Within scalar-relativistic Hartree-Fock, an isolated Pd⁰–La⁰ atom pair (lowest-energy state found, separate α and β spatial orbitals) (remark: unlike r2SCAN's) is found to have a Nα − Nβ at R = 0.7 Å of 5 and a Nα − Nβ at R = 1.3 Å of 3. Within RPBE ΔSCF on r²SCAN+rVV10 geometries, a P atom (in Cl2OP; bonded to O and 2 Cl, and to Cu of the surface) of reacted POCl3 (split into Cl2OP (on Cu) and Cl (on Cu)) on adsorbate-free Cu(111) (adsorbed at an areal density of 1.14/nm²) (remark: not checked against measurements; other products may be lower) is found to have a shift in phosphorus 2p3/2 binding energy, after addition of the substrate's work function before adsorption, from that of phosphorus bonded to O and 3 Cl in POCl₃ vapour of -4.34 eV. Within DFT (r2SCAN), Al on Si's site next to Mg on Si's site in α-quartz SiO2 [P3221] (charge -1) is found to have an atoms-in-molecules (AIM) charge of one silicon atom 3.5 Å from the defect's center of 3.23 e, an atoms-in-molecules (AIM) charge of one oxygen atom 3.5 Å from the defect's center of -1.63 e, an atoms-in-molecules (AIM) charge of one silicon atom 3.8 Å from the defect's center of 3.22 e, a mean Bader charge on 2 Si atoms at 3.9 Å from the defect centre of 3.21 e, an atoms-in-molecules (AIM) charge of one silicon atom 4.6 Å from the defect's center of 3.21 e and an atoms-in-molecules (AIM) charge of one oxygen atom 4.6 Å from the defect's center of -1.62 e. Within scalar-relativistic ωB97M-V, an isolated Sn⁰–Au⁰ atom pair (CM-frame energies, classical scattering off the repulsive wall of the lowest electronic state found) (remark: not checked against measurements) is found to have a momentum-transport cross section for collisions at 100 eV of 5.77 Å², a momentum-transport cross section for collisions at 300 eV of 3.82 Å², a momentum-transport cross section for collisions at 1000 eV of 2.20 Å² and a momentum-transport cross section for collisions at 3000 eV of 1.24 Å². Within LAK + Landauer transport, the asymmetric (2 3̄ 5)/(1̄ 0 1̄) boundary between MnP-type NiSi grains misoriented by 104° with oxygen in interstitial boundary sites (site 141 of 156, sorted from most to least stable with an ML potential, 0.79 solute atoms nm⁻²) (remark: the same calculation in r2SCAN missed its lab check on pure metals' clean boundaries; may depend on the cell's size; may not be converged) is found to have an excess specific resistance relative to the clean boundary of 0.030 fΩ m², a specific resistance (resistance × area) of 2.04 fΩ m², a mean electron reflectance with the (2 3̄ 5) grain as the incident side of 53.3 %, a mean electron reflectance with the (1̄ 0 1̄) grain as the incident side of 56.5 % and a Landauer–Büttiker conductance per unit area of 0.2685 ×10¹⁵ S/m². Within RPBE + harmonic transition-state theory on rescaled r²SCAN geometries and vibrations, Nᵢ diffusion in Rh [Fm3̄m] (remark: the same calculation in r2SCAN missed its lab check on diffusivities) is found to have a log₁₀ D (D in m²/s) at 100 °C of -22.1, a log₁₀ D (D in m²/s) at 400 °C of -15.1, a log₁₀ D (D in m²/s) at 800 °C of -11.8, a diffusion activation energy Q (from the slope of the Arrhenius plot at 400 °C) of 1.17 eV and a log10 D0 (D0 in m²/s, T = 400 °C) of -6.3. Within rev-vdW-DF2, an acac adlayer on Al/Sc-terminated Al₃Sc(111) (2.03 nm² cell, acac: acetylacetonate) (remark: not checked against measurements; the surface itself rearranges) is found to have a ΔEf per adsorbate at θ = 3.4 nm⁻² (ref. CH₄(g), H₂O(g), H₂(g)) of 3.36 eV. the reaction Ir(acac)(CO)2* + O* → Ir(acac)(CO)* + CO2* on Ir(111) (acac: acetylacetonate) was studied in optB88-vdW//rev-vdW-DF2 (remark: the same calculation in rev-vdW-DF2 missed its lab check; the saddle is only one stage's, and another may be higher; DFT didn't follow the whole path), where its ETS − EIS, with the reactants adsorbed separately as the initial state equals 1.56 eV.